1. monoclinic C14H16MnN2O6 (space group P21/c): r2SCAN+rVV10 electron effective mass m* 5.50 m_e
2. monoclinic BiAuO2 (space group P21/m): DFT (r2SCAN) electron effective mass m* 0.35 m_e
3. orthorhombic Li2NH (dilithium imide) (space group Pnma): DFT (r2SCAN) electron effective mass m* 0.58 m_e
4. baddeleyite-type NbON (space group P21/c): DFT (r2SCAN) electron effective mass m* 1.30 m_e
5. orthorhombic BaLaAuSeS2 (space group Cmcm): r2SCAN+rVV10 electron effective mass m* 1.00 m_e
6. C12H12Cl2GaN (space group P21): r2SCAN+rVV10 electron effective mass m* 3.90 m_e
7. monoclinic Tl3YSc2Se6 (space group C2/m): r2SCAN+rVV10 electron effective mass m* 1.10 m_e
8. Cs3Ac3PuS8 (space group R-3m): r2SCAN+rVV10 electron effective mass m* 20.00 m_e
9. Cs3K2AuBi2 (space group R-3m): r2SCAN+rVV10 electron effective mass m* 0.19 m_e
10. tetragonal Fr2SrTa2O7 (space group I4/mmm): DFT (r2SCAN) electron effective mass m* 0.48 m_e
11. tetragonal Cd2ZrF8 (space group I-42m): DFT (r2SCAN) electron effective mass m* 0.59 m_e
12. AgBF4 (space group Pnma): DFT (r2SCAN) electron effective mass m* 0.63 m_e
13. orthorhombic ordered InAs0.75P0.25 (space group Pmm2): r2SCAN+rVV10 electron effective mass m* 0.03 m_e
14. trigonal Nb3SI3Cl4 (space group P3m1): r2SCAN+rVV10 electron effective mass m* 2.60 m_e
15. trigonal PbCdNiF6 (space group P-31c): r2SCAN+U electron effective mass m* 0.67 m_e
16. monoclinic Ag8Se2S (space group Cm): DFT (r2SCAN) electron effective mass m* 0.49 m_e
17. rhombohedral Y2MgHfO6 (space group R3): DFT (r2SCAN) electron effective mass m* 0.72 m_e
18. monoclinic Na3P3O6N3H3·H2O (space group C2): DFT (r2SCAN) electron effective mass m* 0.53 m_e
19. rhombohedral Rb2ZrTe3O12 (space group R-3m): DFT (r2SCAN) electron effective mass m* 0.50 m_e
20. triclinic C4H9NaO7 (space group P-1): r2SCAN+rVV10 electron effective mass m* 4.00 m_e
21. monoclinic KLiZnCl4 (space group P21/m): r2SCAN+rVV10 electron effective mass m* 0.50 m_e
22. cubic disodium sulfide: DFT (r2SCAN) electron effective mass m* 0.32 m_e
23. monoclinic Li2ZrS3 (space group C2/m): DFT (r2SCAN) electron effective mass m* 0.62 m_e
24. triclinic La2Mo2O9 (lanthanum dimolybdate) (space group P1): DFT (r2SCAN) electron effective mass m* 24.00 m_e